Calculated properties

melt-quenched amorphous Zr0.53Pb0.24Bi0.23Ox / r²SCAN+rVV10 (remark: a learned potential made the glass) / density: 6.913 g/cc / elastic modulus (E): 67.8 GPa / mean number of nearest neighbours around a cation: 5.60 / mean nearest-neighbour bond distance: 2.212 Å / energy of formation from the elements: -2.69 eV atom⁻¹
melt-quenched amorphous Si0.77Sr0.14Mg0.09Ox / r²SCAN+rVV10 (remark: a learned potential made the glass) / density: 2.675 g/cc / elastic modulus (E): 68.1 GPa / mean number of nearest neighbours around a cation: 4.38 / mean nearest-neighbour bond distance: 1.863 Å / energy of formation from the elements: -3.04 eV atom⁻¹